{"compound": "CaIn5N2", "space_group": "P-3m1", "system": "wavelength: 633, thickness: 10", "method": "r2SCAN+rVV10", "lowest plasma energy E_p over electric-field directions [eV]": 1.21, "second-largest principal plasma energy ħω_p as a fraction of the largest": 1, "power reflection coefficient at 633 nm [%]": 80, "−Re(ε)/Im(ε) at a wavelength of 633 nm": 1.75, "CIE 1976 lightness (L*)": 89, "a*": -1}
{"compound": "CaYPd4Au2", "space_group": "I4/mmm", "system": "wavelength: 633, thickness: 10", "method": "DFT (r2SCAN)", "lowest plasma energy E_p over electric-field directions [eV]": 4.33, "power reflection coefficient at 633 nm [%]": 57, "−Re(ε)/Im(ε) at a wavelength of 633 nm": 0.00, "CIE 1976 lightness (L*)": 78, "a*": 3, "CIELAB yellow-blue coordinate b*": 2}
{"compound": "SrCa3Pd", "space_group": "P4/mmm", "system": "wavelength: 633, thickness: 10", "method": "DFT-PBEsol", "lowest plasma energy E_p over electric-field directions [eV]": 3.22, "power reflection coefficient at 633 nm [%]": 71, "−Re(ε)/Im(ε) at a wavelength of 633 nm": 1.50, "CIE 1976 lightness (L*)": 83, "a*": 2, "CIELAB yellow-blue coordinate b*": 9}
{"compound": "Cs3AuHg", "space_group": "R3c", "system": "wavelength: 633, thickness: 200", "method": "DFT (r2SCAN)", "lowest plasma energy E_p over electric-field directions [eV]": 1.18, "photon-energy span of the optically clear window above the lowest-lying plasmon mode [eV]": 0.00, "power reflection coefficient at 633 nm [%]": 34, "−Re(ε)/Im(ε) at a wavelength of 633 nm": 0.41, "CIE 1976 lightness (L*)": 50, "a*": 19}
{"compound": "W4CrSiB2", "space_group": "I4/mcm", "system": "wavelength: 633, thickness: 10", "method": "DFT-PBEsol", "lowest plasma energy E_p over electric-field directions [eV]": 4.59, "second-largest principal plasma energy ħω_p as a fraction of the largest": 0.92, "power reflection coefficient at 633 nm [%]": 65, "−Re(ε)/Im(ε) at a wavelength of 633 nm": 0.64, "CIE 1976 lightness (L*)": 77, "a*": 8}
{"compound": "CaSn3", "space_group": "Pm-3m", "system": "wavelength: 633, thickness: 10", "method": "DFT-PBE", "lowest plasma energy E_p over electric-field directions [eV]": 4.87, "power reflection coefficient at 633 nm [%]": 86, "−Re(ε)/Im(ε) at a wavelength of 633 nm": 2.00, "CIE 1976 lightness (L*)": 93, "a*": -1, "CIELAB yellow-blue coordinate b*": 5}
{"compound": "Ir3Pd3Pt4H2", "space_group": "Pmm2", "system": "wavelength: 633, thickness: 10", "method": "DFT-PBEsol", "lowest plasma energy E_p over electric-field directions [eV]": 3.65, "power reflection coefficient at 633 nm [%]": 78, "−Re(ε)/Im(ε) at a wavelength of 633 nm": 1.08, "CIE 1976 lightness (L*)": 89, "a*": 0.00, "CIELAB yellow-blue coordinate b*": 3}
{"compound": "Y2ThSe4", "space_group": "Cmmm", "method": "r2SCAN+rVV10", "lowest plasma energy E_p over electric-field directions [eV]": 3.46, "total solar absorptance of a smooth, flat surface [%]": 60, "−Re(ε)/Im(ε) at a wavelength of 633 nm": 0.00, "power reflection coefficient at 633 nm [%]": 9, "T_vis (daylight, 200 nm thick film) [%]": 15, "polarization contrast in reflectance at 633 nm [points]": 7}
{"compound": "Ag9Cu8Ga21O36", "space_group": "P-3m1", "system": "wavelength: 950, thickness: 10", "method": "DFT-PBEsol", "lowest plasma energy E_p over electric-field directions [eV]": 0.00, "second-largest principal plasma energy ħω_p as a fraction of the largest": 1, "photon-energy span of the optically clear window above the lowest-lying plasmon mode [eV]": 1.21, "power reflection coefficient at 950 nm [%]": 69, "−Re(ε)/Im(ε) at a wavelength of 950 nm": 2.97, "CIE 1976 lightness (L*)": 37}
{"compound": "Ca4Bi3Sb", "space_group": "Pm-3m", "system": "wavelength: 550, thickness: 10", "method": "DFT (r2SCAN)", "lowest plasma energy E_p over electric-field directions [eV]": 3.64, "photon-energy span of the optically clear window above the lowest-lying plasmon mode [eV]": 0.00, "power reflection coefficient at 550 nm [%]": 21, "−Re(ε)/Im(ε) at a wavelength of 550 nm": 0.00, "CIE 1976 lightness (L*)": 61, "a*": 30}
{"compound": "B2 CaTl", "system": "wavelength: 555, thickness: 10", "method": "DFT-PBEsol", "lowest plasma energy E_p over electric-field directions [eV]": 6.43, "second-largest principal plasma energy ħω_p as a fraction of the largest": 1, "power reflection coefficient at 555 nm [%]": 51, "−Re(ε)/Im(ε) at a wavelength of 555 nm": 0.44, "CIE 1976 lightness (L*)": 80, "a*": 10}
{"compound": "ThHfZr2N4", "space_group": "R3m", "method": "r2SCAN+rVV10", "lowest plasma energy E_p over electric-field directions [eV]": 5.30, "total solar absorptance of a smooth, flat surface [%]": 22, "−Re(ε)/Im(ε) at a wavelength of 633 nm": 3.06, "power reflection coefficient at 633 nm [%]": 85}
{"compound": "CsNb3S6", "space_group": "P-62m", "method": "DFT (r2SCAN)", "lowest plasma energy E_p over electric-field directions [eV]": 0.11, "total solar absorptance of a smooth, flat surface [%]": 74, "T_vis (daylight, 200 nm thick film) [%]": 19, "second-largest principal plasma energy ħω_p as a fraction of the largest": 1, "power reflection coefficient at 555 nm [%]": 26, "−Re(ε)/Im(ε) at a wavelength of 555 nm": 0.00}
{"compound": "InThSe", "space_group": "P4/nmm", "system": "wavelength: 633, thickness: 10", "method": "DFT (r2SCAN)", "lowest plasma energy E_p over electric-field directions [eV]": 1.52, "power reflection coefficient at 633 nm [%]": 47, "−Re(ε)/Im(ε) at a wavelength of 633 nm": 0.12, "CIE 1976 lightness (L*)": 72, "a*": -3, "CIELAB yellow-blue coordinate b*": 11}
{"compound": "SrCuSi", "space_group": "P-6m2", "system": "wavelength: 555, thickness: 10", "method": "DFT-PBEsol", "lowest plasma energy E_p over electric-field directions [eV]": 1.81, "second-largest principal plasma energy ħω_p as a fraction of the largest": 1, "photon-energy span of the optically clear window above the lowest-lying plasmon mode [eV]": 0.00, "power reflection coefficient at 555 nm [%]": 69, "−Re(ε)/Im(ε) at a wavelength of 555 nm": 0.78, "CIE 1976 lightness (L*)": 86}
{"compound": "Cu2BeZn", "space_group": "Fm-3m", "method": "DFT (r2SCAN)", "lowest plasma energy E_p over electric-field directions [eV]": 9.62, "total solar absorptance of a smooth, flat surface [%]": 12, "−Re(ε)/Im(ε) at a wavelength of 800 nm": 11.73, "power reflection coefficient at 800 nm [%]": 97, "T_vis (daylight, 10 nm thick film) [%]": 63}
{"compound": "NaHfS2", "space_group": "R-3m", "method": "DFT (r2SCAN)", "lowest plasma energy E_p over electric-field directions [eV]": 1.40, "total solar absorptance of a smooth, flat surface [%]": 57, "−Re(ε)/Im(ε) at a wavelength of 633 nm": 0.00, "power reflection coefficient at 633 nm [%]": 23, "T_vis (daylight, 10 nm thick film) [%]": 94, "polarization contrast in reflectance at 633 nm [points]": 7}
{"compound": "Cu3MgS8", "space_group": "P21", "system": "wavelength: 633, thickness: 10", "method": "DFT (r2SCAN)", "lowest plasma energy E_p over electric-field directions [eV]": 1.48, "second-largest principal plasma energy ħω_p as a fraction of the largest": 0.97, "photon-energy span of the optically clear window above the lowest-lying plasmon mode [eV]": 0.00, "power reflection coefficient at 633 nm [%]": 8, "−Re(ε)/Im(ε) at a wavelength of 633 nm": 0.00, "CIE 1976 lightness (L*)": 44}
{"compound": "SrPbBi", "space_group": "P63/mmc", "method": "DFT (r2SCAN)", "lowest plasma energy E_p over electric-field directions [eV]": 3.96, "total solar absorptance of a smooth, flat surface [%]": 33, "−Re(ε)/Im(ε) at a wavelength of 300 nm": 0.20, "power reflection coefficient at 300 nm [%]": 38, "T_vis (daylight, 10 nm thick film) [%]": 32, "polarization contrast in reflectance at 300 nm [points]": 30}
{"compound": "SrHgCl", "space_group": "P4/nmm", "method": "r2SCAN+rVV10", "lowest plasma energy E_p over electric-field directions [eV]": 1.00, "total solar absorptance of a smooth, flat surface [%]": 52, "−Re(ε)/Im(ε) at a wavelength of 633 nm": 0.00, "power reflection coefficient at 633 nm [%]": 40}
{"compound": "Li4H3", "space_group": "R-3m", "method": "DFT (r2SCAN)", "lowest plasma energy E_p over electric-field directions [eV]": 1.22, "total solar absorptance of a smooth, flat surface [%]": 62, "−Re(ε)/Im(ε) at a wavelength of 633 nm": 0.00, "power reflection coefficient at 633 nm [%]": 9, "T_vis (daylight, 10 nm thick film) [%]": 88}
{"compound": "MgZr2CF4", "space_group": "P-3m1", "system": "wavelength: 1550, thickness: 10", "method": "DFT-PBEsol", "lowest plasma energy E_p over electric-field directions [eV]": 0.00, "photon-energy span of the optically clear window above the lowest-lying plasmon mode [eV]": 0.13, "power reflection coefficient at 1550 nm [%]": 67, "−Re(ε)/Im(ε) at a wavelength of 1550 nm": 2.77, "CIE 1976 lightness (L*)": 70, "a*": 9}
{"compound": "La4GeBr5", "space_group": "C2/m", "system": "wavelength: 633, thickness: 10", "method": "r2SCAN+rVV10", "lowest plasma energy E_p over electric-field directions [eV]": 0.91, "power reflection coefficient at 633 nm [%]": 18, "−Re(ε)/Im(ε) at a wavelength of 633 nm": 0.00, "CIE 1976 lightness (L*)": 50, "a*": -2, "CIELAB yellow-blue coordinate b*": -2}
{"compound": "NaLi5Sn2", "space_group": "P4/mmm", "method": "DFT (r2SCAN)", "lowest plasma energy E_p over electric-field directions [eV]": 4.90, "total solar absorptance of a smooth, flat surface [%]": 39, "−Re(ε)/Im(ε) at a wavelength of 633 nm": 0.73, "power reflection coefficient at 633 nm [%]": 38, "polarization contrast in reflectance at 633 nm [points]": 5, "second-largest principal plasma energy ħω_p as a fraction of the largest": 1}